- W4S7Se [P3m1, trigonal], +2.4% uniaxial strain along [1-100], other dimensions held: PBE+D3(BJ) strain energy Es 7.078 meV atom⁻¹, uniaxial stress σ (positive in tension) 5.466 GPa
- ZnCa4O5 [I4/mmm, tetragonal], -1.5% uniaxial strain along [001]: DFT (PBE) strain energy Es 1.839 meV atom⁻¹, uniaxial stress σ (positive in tension) -2.838 GPa
- Co7Mn [P4/mmm, tetragonal], +1.2% biaxial strain in the (001) plane: PET-OMat-S (machine-learned potential) strain energy Es 1.780 meV atom⁻¹, half-trace of the in-plane stress tensor (compression negative) 2.110 GPa
- Al7Ni5Co2 [P2/m, monoclinic], -1.2% biaxial strain in the (010) plane: MACE-MPA-0 (machine-learned potential) strain energy Es 2.028 meV atom⁻¹, half-trace of the in-plane stress tensor (compression negative) -2.218 GPa
- MnFePtCo [P4mm], +1.2% biaxial strain in the (100) plane: PET-OMat-S (machine-learned potential) strain energy Es 2.678 meV atom⁻¹, half-trace of the in-plane stress tensor (compression negative) 2.664 GPa
- TiCrCN [R3m, rhombohedral], -1% biaxial strain in the (0001) plane: PET-OMat-S (machine-learned potential) (remark: not the ground state) strain energy Es 2.167 meV atom⁻¹, half-trace of the in-plane stress tensor (compression negative) -3.701 GPa
- NbOBrI, sheet, +0.75% biaxial strain in its plane: DFT (PBEsol) strain energy Es 0.994 meV atom⁻¹, avg. in-plane σ2D (tension > 0) 0.665 N/m
- Zn5S4Se [R3m, rhombohedral], +1% uniaxial strain along [1-100], other dimensions held: PET-OMat-S (machine-learned potential) strain energy Es 0.747 meV atom⁻¹, uniaxial stress σ (positive in tension) 1.121 GPa